- MnCo₂Ga₃ [#123], (102) slab: r2SCAN work function 4.46 eV
- Pd₆Au₅Ge [#71], (123) slab: r2SCAN work function 5.06 eV
- FeB-type thorium monosilicide, (010) slab: PBEsol work function 3.07 eV
- Hf3MoZn2 [Cmmm], (021) surface: r2SCAN work function 3.82 eV
- TiAl3-type VPt₃, (111) slab: r2SCAN work function 4.98 eV
- Sr₂AuPb₂ [#12], (201̄) slab: r2SCAN work function 2.71 eV
- B2 MnZn [#221], (110) slab: r2SCAN work function 4.57 eV
- TbCuSi₂ [#63], (131) slab: r2SCAN work function 4.32 eV
- Ho₂Th [#71], (010) slab: r2SCAN work function 3.01 eV
- MnFe₂B₄ [#71], (114) slab: r2SCAN+rVV10 work function 4.69 eV
- Fe₄Pt [#139], (215) slab: r2SCAN work function 4.27 eV
- Sc₃Ni₃Al [#63], (011) slab, spin polarisation off: r2SCAN work function 3.21 eV
- TiW7 [P4/mmm], (113) surface: r2SCAN work function 4.42 eV
- Hf₂Co₇ [#69], (110) slab: r2SCAN work function 4.35 eV
- Zr₂RuAl₃ [#194], (101̄0) slab: r2SCAN work function 3.66 eV
- NbNi12Sb3 [Pmm2], (100) surface, no spin: r2SCAN work function 4.70 eV
- MnFe₄Ga [#2], (103̄) slab: r2SCAN work function 4.61 eV
- AuGa [#62], (011) slab: LDA work function 4.60 eV
- ThSi2-type YSi2 [I41/amd], (105) surface: r2SCAN work function 3.84 eV [lab value: YSi2 (phase not stated): work function = 3.2 eV (thermionic emission)]
- Zr5N4 [I4/m], (001) surface: r2SCAN work function 2.65 eV
- Ni₅GaAs [#123], (113) slab, spin polarisation off: r2SCAN work function 4.86 eV
- CsCl-type TiZn, (211) slab: r2SCAN work function 3.94 eV
- TaFeB3 [Cmcm], (111) surface: r2SCAN work function 4.53 eV
- Co9S8 [Fm-3m], (110) surface: r2SCAN work function 4.40 eV